monoclinic VBa2CsCl8 [No. 10]
functional: r²SCAN+U+rVV10
net spin moment: 0.17 Bohr magnetons per atom

rhombohedral Pd2Co3CuSe8 [No. 160]
functional: r2SCAN
net spin moment: 0.00 Bohr magnetons per atom

cubic VZnTl2F6 [No. 225]
functional: r²SCAN+U
net spin moment: 0.30 Bohr magnetons per atom

CsFeVF6 [Imma]
functional: r²SCAN+U
net spin moment: 0.00 Bohr magnetons per atom

CaWF5 [C2/c]
functional: r²SCAN+U
net spin moment: 0.00 Bohr magnetons per atom

triclinic Cr(N2H5)2(SO4)2 (chromium(II) hydrazinium sulfate) [No. 2]
functional: r²SCAN+rVV10
net spin moment: 0.00 Bohr magnetons per atom

Ac2RuO6 [P21/c]
functional: r2SCAN
net spin moment: 0.22 Bohr magnetons per atom

TiTaV2O6 [P1]
functional: r²SCAN+U
net spin moment: 0.00 Bohr magnetons per atom

orthorhombic FeSc2B6 [No. 55]
functional: r2SCAN
net spin moment: 0.00 Bohr magnetons per atom

monoclinic FeNaK2H6 [No. 15]
functional: r2SCAN
net spin moment: 0.00 Bohr magnetons per atom

triclinic Ni(N2H5)2(SO4)2 (nickel hydrazinium sulfate) [No. 2]
functional: r²SCAN+U+rVV10
net spin moment: 0.00 Bohr magnetons per atom

orthorhombic IrNi4Mn [No. 65]
functional: r2SCAN
net spin moment: 1.11 Bohr magnetons per atom

CoNi5 [Cmmm]
functional: r2SCAN
net spin moment: 0.94 Bohr magnetons per atom

Na2Mn(CO3)(PO4) [P21/m]
functional: r²SCAN+U
net spin moment: 0.33 Bohr magnetons per atom

triclinic TaLi8O6 [No. 2]
functional: r2SCAN
net spin moment: 0.00 Bohr magnetons per atom

tetragonal MnCsP [No. 129]
functional: r²SCAN+rVV10
net spin moment: 0.00 Bohr magnetons per atom

triclinic C12H30Cl2N2NiO6 [No. 2]
functional: r²SCAN+rVV10
net spin moment: 0.04 Bohr magnetons per atom

monoclinic CeBrCl2 [No. 11]
functional: r²SCAN+U
net spin moment: 0.25 Bohr magnetons per atom

monoclinic HfNpS4 [No. 12]
functional: r²SCAN+rVV10
net spin moment: 0.00 Bohr magnetons per atom

TiFeRh6 [P4/mmm]
functional: r2SCAN
net spin moment: 0.00 Bohr magnetons per atom

monoclinic Eu2KI5 [No. 14]
functional: r²SCAN+rVV10
net spin moment: 1.75 Bohr magnetons per atom

triclinic V2CoCuO7 [No. 1]
functional: r²SCAN+U
net spin moment: 0.18 Bohr magnetons per atom

orthorhombic ZnFe2Sc6 [No. 71]
functional: r2SCAN
net spin moment: 0.21 Bohr magnetons per atom

Mg2RhPt9 [P4/mmm]
functional: r2SCAN
net spin moment: 0.00 Bohr magnetons per atom